Simulation summary

Compound & Case & Method & Median energy of the optical transitions [eV] & Energy relative to the unstrained cell [meV/atom] & Uniaxial stress, positive in tension [GPa] \\
\hline
orthorhombic PbO & -1% axial strain in the [010] direction & r²SCAN+rVV10 & 5.278 & 0.343 & -0.396 \\